Calculated properties

PBEsol gives Hf4Se in Pm-3m, No. 221 a polycrystalline Poisson's ratio ν (Hill average) of 0.293, an aggregate compressional wave velocity VP of 4.222 km/s, a transverse elastic wave velocity in the polycrystal of 2.282 km/s and a Debye characteristic temperature from elastic data of 266.3 K.

As measured, unstrained Zn2GeO4 (willemite, R-3) has a band gap of 4.6 eV. r2SCAN gives phenacite-type zinc orthogermanate (-3% strain applied along the [0001] axis) a calculated bandgap energy of 2.73 eV.